First-principles data

ferroelectric lithium niobate (No. 161), (11-20)-oriented surface
functional: r2SCAN
ΔE_H* (anion site): 0.50 eV

tristrontium silicate (No. 130)
functional: PBEsol
magnetic moment per atom: 0.0 μ_B/atom